First-principles data

With DD-PBE0 on HSE06 geometries, we obtain for a S-on-O substitution next to a Mg-on-Si substitution in quartz (O$_2$Si) in P3$_2$21 (charge -1, spin 1/2, about C1 symmetry, nucleus: O with 2 Si at 1.61 Å, 3.08 Å from the atom with the most spin) an isotropic ¹⁷O HFCC of -2.76 MHz, an axial component of the ¹⁷O hyperfine tensor, (A∥ − A$_{iso}$)/2 of -1.55 MHz, an eQV_zz/h at the ¹⁷O nucleus of -5.23 MHz and a spin density integrated over the atom's Voronoi cell of 0.009 electrons. With DFT (r2SCAN), we obtain for an O atom (neighbours Ga at 1.91 Å (which has 4 O), Ga at 2.06 Å (5 O), In at 2.24 Å (6 O), In at 2.30 Å (5 O); 2.44 Å from the defect) at an O vacancy (charge 0; the missing O was bonded to 2 In and 1 Ga; nearest metals In at 1.9 Å, In at 2.1 Å, Ga at 2.1 Å, In at 3.4 Å and In at 3.5 Å) in In-Ga-O in the amorphous phase (In:Ga at. ratio 3:1) (remark: not checked against measurements; a learned potential made the glass; it may ionize in a larger cell; with the core hole its sign may differ) a ΔE$_B$(O 1s, initial state) with respect to the pristine-film O average of 0.36 eV and an O 1s binding energy shift in the initial-state approximation, relative to the same atom without the defect of 0.53 eV.